DFT results

r2SCAN meta-GGA gives V2W2B3C [Cm] (remark: doubtful: the cell and its end members may not have kept one structure) an energy of mixing from VWB2 and VWC2 in the Amm2 structure of 137.0 meV/atom.